Calculated properties

Calculations on HfIrPtRh [Pmmm] with r²SCAN yield a number of 5d electrons per platinum atom in filled states of 8.8 and a DOS-weighted average of E − EF over occupied Pt 5d states of -3.99 eV.

With r²SCAN, we obtain for AgScSe2 [P212121] a number of 4d electrons per silver atom in filled states of 9.8, a centroid of the occupied Ag 4d PDOS (E_VBM = 0) of -3.76 eV, a number of 3d electrons per scandium atom in filled states of 1.6, a number of 4p electrons per selenium atom in filled states of 4.8 and a centroid of the occupied Se 4p PDOS (E_VBM = 0) of -2.98 eV.

Calculations on SrCaSn2O6 [Pmc21] with r²SCAN yield a number of 5s electrons per tin atom in filled states of 0.6, a centroid of the occupied Sn 5s PDOS (E_VBM = 0) of -6.34 eV, a number of 5p electrons per tin atom in filled states of 0.9, a centroid of the occupied Sn 5p PDOS (E_VBM = 0) of -3.48 eV, a number of 2p electrons per oxygen atom in filled states of 5.2 and a centroid of the occupied O 2p PDOS (E_VBM = 0) of -1.59 eV.

With r2SCAN+rVV10, we obtain for Br₈CdK₃Rb₃ [R3̄m] a number of 4p electrons per bromine atom in filled states of 5.8 and a centroid of the occupied Br 4p PDOS (E_VBM = 0) of -0.65 eV.

Calculations on Ba₂CuF₂O₂ [I4/mmm] with r2SCAN+U yield a number of 5p electrons per barium atom in filled states of 5.9, a centroid of the occupied Ba 5p PDOS (E_VBM = 0) of -10.68 eV, a number of 3d electrons per copper atom in filled states of 9.3, a centroid of the occupied Cu 3d PDOS (E_VBM = 0) of -3.88 eV, a number of 2p electrons per oxygen atom in filled states of 5.3 and a centroid of the occupied O 2p PDOS (E_VBM = 0) of -1.70 eV.

With r²SCAN, we obtain for AuGe₄Rb₃ [Pmmn] a number of 4p electrons per rubidium atom in filled states of 6.0, a centroid of the occupied Rb 4p PDOS (E_VBM = 0) of -12.14 eV, a number of 5d electrons per gold atom in filled states of 9.7, a centroid of the occupied Au 5d PDOS (E_VBM = 0) of -4.08 eV, a number of 4s electrons per germanium atom in filled states of 1.6 and a centroid of the occupied Ge 4s PDOS (E_VBM = 0) of -7.16 eV.

With r2SCAN+rVV10, we obtain for Sr3Au2Bi2 [C2/m] a number of 5d electrons per gold atom in filled states of 9.8, a DOS-weighted average of E − EF over occupied Au 5d states of -4.36 eV, a number of 6s electrons per bismuth atom in filled states of 1.8, a DOS-weighted average of E − EF over occupied Bi 6s states of -10.82 eV, a number of 6p electrons per bismuth atom in filled states of 4.4 and a DOS-weighted average of E − EF over occupied Bi 6p states of -2.11 eV.

With r²SCAN, we obtain for GeNSc₃ [Pm3̄m] a number of 3d electrons per scandium atom in filled states of 1.8, a DOS-weighted average of E − EF over occupied Sc 3d states of -2.67 eV, a number of 4s electrons per germanium atom in filled states of 1.4, a DOS-weighted average of E − EF over occupied Ge 4s states of -9.33 eV, a number of 4p electrons per germanium atom in filled states of 3.4 and a DOS-weighted average of E − EF over occupied Ge 4p states of -3.10 eV.

With r2SCAN+U, we obtain for Mg30NiVO32 [P4/mmm] a number of 3d electrons per nickel atom in filled states of 8.2, a centroid of the occupied Ni 3d PDOS (E_VBM = 0) of -5.05 eV, a number of 3d electrons per vanadium atom in filled states of 3.6, a centroid of the occupied V 3d PDOS (E_VBM = 0) of -1.08 eV, a number of 2p electrons per oxygen atom in filled states of 5.5 and a centroid of the occupied O 2p PDOS (E_VBM = 0) of -4.87 eV.

With r2SCAN+U, we obtain for CrO₃Zn [C2/c] a number of 3d electrons per zinc atom in filled states of 9.9, a centroid of the occupied Zn 3d PDOS (E_VBM = 0) of -5.41 eV, a number of 3d electrons per chromium atom in filled states of 3.9, a centroid of the occupied Cr 3d PDOS (E_VBM = 0) of -3.52 eV, a number of 2p electrons per oxygen atom in filled states of 5.0 and a centroid of the occupied O 2p PDOS (E_VBM = 0) of -3.84 eV.

Calculations on Er2CuB4O10 [P21/c] with r2SCAN+U yield a number of 2p electrons per oxygen atom in filled states of 4.9 and a centroid of the occupied O 2p PDOS (E_VBM = 0) of -3.45 eV.

Calculations on C₁₀H₁₀FeN₁₂O₂ [P2₁/c] with r2SCAN+rVV10 yield a number of 3d electrons per iron atom in filled states of 6.5, a centroid of the occupied Fe 3d PDOS (E_VBM = 0) of -0.78 eV, a number of 2p electrons per carbon atom in filled states of 2.3, a centroid of the occupied C 2p PDOS (E_VBM = 0) of -6.30 eV, a number of 2p electrons per oxygen atom in filled states of 5.0 and a centroid of the occupied O 2p PDOS (E_VBM = 0) of -5.93 eV.

With r2SCAN+rVV10, we obtain for Ba₂PtSb₃ [Fmmm] a number of 5p electrons per barium atom in filled states of 6.0, a DOS-weighted average of E − EF over occupied Ba 5p states of -13.71 eV, a number of 5d electrons per platinum atom in filled states of 9.3, a DOS-weighted average of E − EF over occupied Pt 5d states of -2.91 eV, a number of 5s electrons per antimony atom in filled states of 1.7 and a DOS-weighted average of E − EF over occupied Sb 5s states of -9.36 eV.

With r²SCAN, we obtain for Al₇LaZn₅ [Imm2] a number of 3p electrons per aluminum atom in filled states of 2.4 and a DOS-weighted average of E − EF over occupied Al 3p states of -4.22 eV.

Calculations on AgS₅Sb₃ [C2/m] with r²SCAN yield a number of 4d electrons per silver atom in filled states of 9.8, a centroid of the occupied Ag 4d PDOS (E_VBM = 0) of -3.59 eV, a number of 5s electrons per antimony atom in filled states of 1.9, a centroid of the occupied Sb 5s PDOS (E_VBM = 0) of -8.65 eV, a number of 5p electrons per antimony atom in filled states of 2.3 and a number of 3p electrons per sulfur atom in filled states of 4.6.

Calculations on IrMgSr₂ [R3m] with r2SCAN+rVV10 yield a number of 5d electrons per iridium atom in filled states of 8.9 and a DOS-weighted average of E − EF over occupied Ir 5d states of -1.83 eV.

With r2SCAN+rVV10, we obtain for AsBaBi [P2₁/m] a number of 5p electrons per barium atom in filled states of 6.0, a DOS-weighted average of E − EF over occupied Ba 5p states of -13.57 eV, a number of 6s electrons per bismuth atom in filled states of 1.8, a DOS-weighted average of E − EF over occupied Bi 6s states of -10.34 eV, a number of 6p electrons per bismuth atom in filled states of 3.6 and a DOS-weighted average of E − EF over occupied Bi 6p states of -1.88 eV.

With r²SCAN, we obtain for AgAs₂La₂O₂Pd [P4̄m2] a number of 5d electrons per lanthanum atom in filled states of 1.4, a DOS-weighted average of E − EF over occupied La 5d states of -3.94 eV, a number of 4f electrons per lanthanum atom in filled states of 0.2, a DOS-weighted average of E − EF over occupied La 4f states of -3.00 eV, a number of 4d electrons per palladium atom in filled states of 9.2 and a DOS-weighted average of E − EF over occupied Pd 4d states of -3.34 eV.

Calculations on CuMgPdPt [F4̄3m] with r²SCAN yield a number of 4d electrons per palladium atom in filled states of 9.6, a DOS-weighted average of E − EF over occupied Pd 4d states of -2.94 eV, a number of 5d electrons per platinum atom in filled states of 9.4, a DOS-weighted average of E − EF over occupied Pt 5d states of -3.05 eV, a number of 3d electrons per copper atom in filled states of 9.8 and a DOS-weighted average of E − EF over occupied Cu 3d states of -2.23 eV.

With r2SCAN+rVV10, we obtain for 4Ha-NbSe₂ a number of 4d electrons per niobium atom in filled states of 4.1, a number of 4p electrons per selenium atom in filled states of 4.3 and a DOS-weighted average of E − EF over occupied Se 4p states of -3.05 eV.

With r²SCAN, we obtain for Ba3Ti2O7 [Fmm2] a number of 5p electrons per barium atom in filled states of 5.9, a centroid of the occupied Ba 5p PDOS (E_VBM = 0) of -10.39 eV, a number of 3d electrons per titanium atom in filled states of 2.0, a centroid of the occupied Ti 3d PDOS (E_VBM = 0) of -2.72 eV, a number of 2p electrons per oxygen atom in filled states of 5.1 and a centroid of the occupied O 2p PDOS (E_VBM = 0) of -1.76 eV.

With r²SCAN, we obtain for GeNiPt₂ [Fmmm] a number of 5d electrons per platinum atom in filled states of 9.0, a DOS-weighted average of E − EF over occupied Pt 5d states of -3.79 eV, a number of 3d electrons per nickel atom in filled states of 8.9, a DOS-weighted average of E − EF over occupied Ni 3d states of -1.66 eV, a number of 4s electrons per germanium atom in filled states of 1.5 and a DOS-weighted average of E − EF over occupied Ge 4s states of -9.77 eV.

With r²SCAN, we obtain for Ga₅Mg₂ [I4/mmm] a number of 4s electrons per gallium atom in filled states of 1.2, a DOS-weighted average of E − EF over occupied Ga 4s states of -6.55 eV, a number of 4p electrons per gallium atom in filled states of 2.4 and a DOS-weighted average of E − EF over occupied Ga 4p states of -3.44 eV.

With r2SCAN+rVV10, we obtain for C₈H₁₂CuN₄O₆V₂ [P2₁/c] a number of 3d electrons per copper atom in filled states of 9.2, a centroid of the occupied Cu 3d PDOS (E_VBM = 0) of -2.22 eV, a number of 3d electrons per vanadium atom in filled states of 3.0, a centroid of the occupied V 3d PDOS (E_VBM = 0) of -3.90 eV, a number of 2p electrons per carbon atom in filled states of 2.8 and a centroid of the occupied C 2p PDOS (E_VBM = 0) of -5.11 eV.

With r2SCAN+rVV10, we obtain for Ba3CaS4 [Cmmm] a number of 5p electrons per barium atom in filled states of 6.0, a centroid of the occupied Ba 5p PDOS (E_VBM = 0) of -11.51 eV, a number of 3p electrons per sulfur atom in filled states of 5.5 and a centroid of the occupied S 3p PDOS (E_VBM = 0) of -0.92 eV.

With r²SCAN, we obtain for Ge₃Sm₂Zn₆ [P6̄2m] a number of 4p electrons per germanium atom in filled states of 3.7 and a DOS-weighted average of E − EF over occupied Ge 4p states of -3.44 eV.

With r²SCAN, we obtain for N₃ZnZr₄ [P6₃/mmc] a number of 3d electrons per zinc atom in filled states of 9.9, a DOS-weighted average of E − EF over occupied Zn 3d states of -6.75 eV, a number of 4d electrons per zirconium atom in filled states of 2.7, a DOS-weighted average of E − EF over occupied Zr 4d states of -3.21 eV, a number of 2p electrons per nitrogen atom in filled states of 4.1 and a DOS-weighted average of E − EF over occupied N 2p states of -5.22 eV.

With r²SCAN, we obtain for BaGa₇Zn₅ [Imm2] a number of 4p electrons per gallium atom in filled states of 2.4 and a DOS-weighted average of E − EF over occupied Ga 4p states of -3.97 eV.

With r²SCAN, we obtain for Rh₂RuY₃ [P4/mmm] a number of 4d electrons per yttrium atom in filled states of 2.0, a DOS-weighted average of E − EF over occupied Y 4d states of -2.16 eV, a number of 4d electrons per ruthenium atom in filled states of 7.5, a DOS-weighted average of E − EF over occupied Ru 4d states of -1.48 eV, a number of 4d electrons per rhodium atom in filled states of 8.4 and a DOS-weighted average of E − EF over occupied Rh 4d states of -2.29 eV.

With r²SCAN, we obtain for BiSb₂Zr₂ [P4/mbm] a number of 4d electrons per zirconium atom in filled states of 3.2, a DOS-weighted average of E − EF over occupied Zr 4d states of -2.21 eV, a number of 6s electrons per bismuth atom in filled states of 1.7, a DOS-weighted average of E − EF over occupied Bi 6s states of -11.12 eV, a number of 6p electrons per bismuth atom in filled states of 3.3 and a DOS-weighted average of E − EF over occupied Bi 6p states of -2.62 eV.

Calculations on cubic EuF₂ with r²SCAN yield a number of 5d electrons per europium atom in filled states of 0.6, a centroid of the occupied Eu 5d PDOS (E_VBM = 0) of -8.30 eV, a number of 4f electrons per europium atom in filled states of 7.0, a centroid of the occupied Eu 4f PDOS (E_VBM = 0) of -0.15 eV, a number of 2p electrons per fluorine atom in filled states of 5.5 and a centroid of the occupied F 2p PDOS (E_VBM = 0) of -7.88 eV.

With r²SCAN, we obtain for HfNi₂Si₂ [I4/mmm] a number of 5d electrons per hafnium atom in filled states of 3.2, a DOS-weighted average of E − EF over occupied Hf 5d states of -3.02 eV, a number of 3d electrons per nickel atom in filled states of 8.9, a DOS-weighted average of E − EF over occupied Ni 3d states of -2.59 eV, a number of 3p electrons per silicon atom in filled states of 3.1 and a DOS-weighted average of E − EF over occupied Si 3p states of -4.42 eV.